First-principles data

r2SCAN gives a neutral zirconium vacancy defect in ZrIn₂ intermetallic (No. 141) (in the zirconium-rich limit) an energy of formation with atoms fixed at their unrelaxed positions of 1.81 eV and a total magnetic moment change ΔM of 0.0 Bohr magnetons.